the gas-phase dissociative ionization e⁻ + Cr(CO)5(SMe2) → Cr(CO)5⁺ + Me2S + 2 e⁻
functional: PBE0-D3(BJ)//ωB97X-D3(BJ)
remark: not checked against measurements; the double hybrid and the other functionals disagree; a ground state's spin is unsure
thermochemical threshold energy at 0 K: 9.45 eV

gas-phase dissociative electron attachment e⁻ + SeMe(OSiMe3) → Se(OSiMe3)⁻ + CH3
functional: ωB97M-V//ωB97X-D3(BJ)
remark: not checked against measurements
thermochemical threshold energy at 0 K: 0.54 eV

the gas-phase dissociative electron attachment e⁻ + GaH(NMe2)2 → GaH(NMe2)⁻ + NMe2
functional: CCSD(T)//ωB97X-D3(BJ)
remark: not checked against measurements
thermochemical threshold energy at 0 K: 1.99 eV

electron-impact cracking of Co(CO)₃(NO) gas to Co(CO)₃⁺ + NO + 2e⁻
functional: CCSD(T)//ωB97X-D3(BJ)
remark: not checked against measurements; a large triples correction
thermochemical threshold energy at 0 K: 9.57 eV